{"formula": "kesterite-type Cu2ZnSiTe4", "xc": "HSE06", "theoretical least direct gap [eV]": 1.45, "expt.": "Cu2ZnSiTe4 (stannite, I-42m): band gap 1.47 eV (300 K, direct)"}
{"formula": "LiNi2Sn3", "sg": "P-6m2", "xc": "PBEsol", "formation energy [eV/atom]": -0.28}